DFT results

Crystal; Symmetry; System; Method; Remark; Result
SrPtO₃; Cmcm, No. 63; neutral oxygen-site vacancy (4-fold site), 30-atom cell; B1WC; -; theoretical highest occupied to lowest unoccupied eigenvalue gap 0.000 eV
ordered In₀.₄Ga₀.₆Sb; F222, No. 22; germanium-on-gallium substitution (site 2 of 2), 1 in 9; DFT-PBEsol; -; theoretical highest occupied to lowest unoccupied eigenvalue gap 0.000 eV
Bi₄Se₃O₄; Amm2, No. 38; tin-on-bismuth substitution (site 1 of 3), 12.5% Sn; hybrid DFT (HSE06); -; theoretical highest occupied to lowest unoccupied eigenvalue gap 0.000 eV
ordered InP₀.₅As₀.₂₅Sb₀.₂₅; Amm2, No. 38; nitrogen-on-arsenic substitution (site 2 of 2), 1 in 4; hybrid DFT (HSE06); -; theoretical highest occupied to lowest unoccupied eigenvalue gap 0.118 eV
8H-zinc(II) sulfide; P6₃mc, No. 186; titanium-on-zinc substitution (site 4 of 4), 1 in 24; vdW-DF2; -; theoretical highest occupied to lowest unoccupied eigenvalue gap 0.000 eV
BaAlGeF; P4/nmm; neutral Ba interstitial, 32-atom cell; hybrid DFT (HSE06); -; theoretical highest occupied to lowest unoccupied eigenvalue gap 0.000 eV
alpha-copper(II) orthovanadate; P1̄, No. 2; iridium-on-vanadium substitution, 1 in 4; r2SCAN+rVV10; -; theoretical highest occupied to lowest unoccupied eigenvalue gap 0.093 eV
Ti4AlN3; P63/mmc; -; HSE03; -; theoretical highest occupied to lowest unoccupied eigenvalue gap 0.000 eV
ordered InAs₀.₂Sb₀.₈; Cm, No. 8; neutral interstitial hydrogen, 30-atom cell; r2SCAN+D3(BJ)-ATM+SOC; -; theoretical highest occupied to lowest unoccupied eigenvalue gap 0.000 eV
Ga₄NP₃; R3m, No. 160; silicon-on-phosphorus substitution (site 2 of 3), 1 in 12; rMS-RPBEl; doubtful: the moment doesn't fit the electron count, so bands are partly filled on this k-mesh; theoretical highest occupied to lowest unoccupied eigenvalue gap 0.000 eV
Nb₃Ga₂C; P4₁32, No. 213; -; HSEsol; -; theoretical highest occupied to lowest unoccupied eigenvalue gap 0.000 eV
TiPt₂S₅Se; P3m1, No. 156; phosphorus-on-selenium substitution, 1 in 4; r2SCAN+rVV10; -; theoretical highest occupied to lowest unoccupied eigenvalue gap 0.000 eV
ordered Ga₀.₅Al₀.₅As₀.₈₇₅Sb₀.₁₂₅; Cm, No. 8; germanium-on-aluminum substitution (site 4 of 4), 1 in 8; hybrid DFT (HSE06); -; theoretical highest occupied to lowest unoccupied eigenvalue gap 0.000 eV
NiTiO₃ (nickel titanium oxide); R3c, No. 161; copper-on-nickel substitution, 1 in 8; hybrid DFT (HSE06); not the ground state; "theoretical highest occupied to lowest unoccupied eigenvalue gap 2.838 eV; net spin magnetisation per cell 15 Bohr magnetons; max. atomic spin moment ms 1.705 Bohr magnetons"
orthorhombic bismuth metasilicate; Cmc2₁, No. 36; antimony-on-silicon substitution, 1 in 4; evGW0@r2SCAN; -; theoretical highest occupied to lowest unoccupied eigenvalue gap 1.774 eV
4H-germanium; P6₃/mmc, No. 194; rhodium at a substitutional site (site 2 of 2), 1 in 32; DFT-PBEsol; -; theoretical highest occupied to lowest unoccupied eigenvalue gap 0.000 eV